DFT results

Formula & Symmetry & Functional & Result \\
\hline
C$_{11}$H$_{13}$N$_3$O$_9$Zn & P$\bar{1}$ & r2SCAN+rVV10 & effective hole mass at 13 degrees from the direction perpendicular to the a–c plane 39 m_0 \\
Ba2CuMoO6 & C2/m & r²SCAN & effective hole mass 12° away from the [101] direction 1.4 m_0; effective hole mass 13° away from the [10$\bar{1}$] direction 6.3 m_0; hole effective mass along the b axis 8.6 m_0 \\
RbScPuBr$_6$ & P$\bar{3}$1c & r2SCAN+rVV10 & effective mass of holes in the a–b plane 21 m_0 \\
ZnCoTeO$_6$ & P$\bar{3}$1c & r2SCAN+U & effective mass of holes in the a–b plane 11 m_0; effective mass of holes in the c direction 3.1 m_0 \\
Mg$_4$Mo$_3$O$_{12}$ & Pnma & r2SCAN+U & m*$_h$,a 5.4 m_0 \\
barium yttrium tantalate (Ba$_2$YTaO$_6$) & C2/m & r²SCAN & effective mass of holes at 3° to the c-axis 2.4 m_0; hole effective mass along the b axis 2.5 m_0; effective mass of holes at 3° to the bc-plane normal 3.1 m_0 \\
NaLiPd$_2$F$_6$ & R3 & r²SCAN & effective mass of holes in the a–b plane 22 m_0; effective mass of holes in the c direction 8.9 m_0 \\
Sr$_2$Sb$_2$S$_5$ & Ima2 & r2SCAN+rVV10 & hole effective mass along the b axis 0.13 m_0; effective mass of holes in the c direction 0.20 m_0; m*$_h$,a 0.25 m_0 \\
K$_2$PtO$_3$ & P6$_3$/mcm & r²SCAN & effective mass of holes in the a–b plane 14 m_0; effective mass of holes in the c direction 1.1 m_0 \\
BaTeSe & C2 & r2SCAN+rVV10 & m*$_h$,a 0.71 m_0; hole effective mass along the b axis 1.8 m_0; out-of-plane hole effective mass (⊥ ab) 7.8 m_0 \\
CaMnTeO$_6$ & P312 & r2SCAN+U & effective mass of holes in the a–b plane 15 m_0; effective mass of holes in the c direction 8.7 m_0 \\
CaFeTi(PO$_4$)$_3$ & R3c & r2SCAN+U & effective mass of holes in the a–b plane 1.6 m_0; effective mass of holes in the c direction 8.0 m_0 \\
HfTiF6 & R-3m & r2SCAN+U & effective mass of holes in the a–b plane 17 m_0; effective mass of holes in the c direction 14 m_0 \\
In$_6$WO$_{12}$ & R$\bar{3}$ & r²SCAN & effective mass of holes in the a–b plane 8.0 m_0; effective mass of holes in the c direction 5.6 m_0 \\
Na$_2$CoGeO$_4$ & Pmn2$_1$ & r2SCAN+U & m*$_h$,a 9.7 m_0; effective mass of holes in the c direction 14 m_0 \\
Zr2FeNiSb2 & I-42d & r²SCAN & effective mass of holes in the a–b plane 1.3 m_0; effective mass of holes in the c direction 13 m_0 \\